{"formula": "Ca2Sn4Se5S", "sg": "Cmmm", "xc": "rev-vdW-DF2", "alloy formation enthalpy from the I4/mmm parent compounds CaSn2S3 and CaSn2Se3 [meV per atom]": 2.114}
{"formula": "Ca2Sn4SeS5", "sg": "Cmmm, No. 65", "xc": "r2SCAN", "remark": "doubtful: the cell and its end members may not have kept one structure", "alloy formation enthalpy from the I4/mmm parent compounds CaSn2S3 and CaSn2Se3 [meV per atom]": 12.32}